[r2SCAN+U] MgCr2O4 (Cmcm): mean on-site interatomic force constant (IFC) for Mg = 134 N/m, mean on-site interatomic force constant (IFC) for Cr = 370 N/m, mean on-site interatomic force constant (IFC) for O = 233 N/m
[r2SCAN] Li₄TiO₄ (Cmcm, #63): mean on-site interatomic force constant (IFC) for Li = 83 N/m, mean on-site interatomic force constant (IFC) for Ti = 579 N/m, mean on-site interatomic force constant (IFC) for O = 209 N/m
[r2SCAN+U] Y₂Be₂FeSi₂O₁₀ (P2₁/c, #14): mean on-site interatomic force constant (IFC) for Y = 207 N/m, mean on-site interatomic force constant (IFC) for Be = 278 N/m, mean on-site interatomic force constant (IFC) for Fe = 175 N/m, mean on-site interatomic force constant (IFC) for Si = 740 N/m, mean on-site interatomic force constant (IFC) for O = 299 N/m
[r2SCAN] PtGeTe (P213): mean on-site interatomic force constant (IFC) for Pt = 209 N/m, mean on-site interatomic force constant (IFC) for Ge = 159 N/m, mean on-site interatomic force constant (IFC) for Te = 178 N/m
[r2SCAN] Ca₂Pd₃O₈ (C2/m, #12): mean on-site interatomic force constant (IFC) for Ca = 132 N/m, mean on-site interatomic force constant (IFC) for Pd = 591 N/m, mean on-site interatomic force constant (IFC) for O = 218 N/m
[r2SCAN] EuZnAsF (P4/nmm, #129): mean on-site interatomic force constant (IFC) for Eu = 92 N/m, mean on-site interatomic force constant (IFC) for Zn = 75 N/m, mean on-site interatomic force constant (IFC) for As = 111 N/m, mean on-site interatomic force constant (IFC) for F = 70 N/m
[r2SCAN] RhAsS (P2₁3, #198): mean on-site interatomic force constant (IFC) for Rh = 278 N/m, mean on-site interatomic force constant (IFC) for As = 238 N/m, mean on-site interatomic force constant (IFC) for S = 205 N/m
[r2SCAN] V₃N₂ (R3̄c, #167): mean on-site interatomic force constant (IFC) for V = 256 N/m, mean on-site interatomic force constant (IFC) for N = 280 N/m
[r2SCAN] Sc₄In₂O₉ (P3̄c1, #165): mean on-site interatomic force constant (IFC) for Sc = 251 N/m, mean on-site interatomic force constant (IFC) for In = 260 N/m, mean on-site interatomic force constant (IFC) for O = 185 N/m
[r2SCAN+rVV10] Ba2CaAl2As4 (C2/m): mean on-site interatomic force constant (IFC) for Ba = 58 N/m, mean on-site interatomic force constant (IFC) for Ca = 82 N/m, mean on-site interatomic force constant (IFC) for Al = 128 N/m, mean on-site interatomic force constant (IFC) for As = 109 N/m
[r2SCAN+rVV10] Sc₂VTe₄ (Cm, #8): mean on-site interatomic force constant (IFC) for Sc = 107 N/m, mean on-site interatomic force constant (IFC) for V = 94 N/m, mean on-site interatomic force constant (IFC) for Te = 101 N/m
[r2SCAN+rVV10] Mg4MnTe4S (I-4): mean on-site interatomic force constant (IFC) for Mg = 86 N/m, mean on-site interatomic force constant (IFC) for Mn = 94 N/m, mean on-site interatomic force constant (IFC) for Te = 98 N/m, mean on-site interatomic force constant (IFC) for S = 114 N/m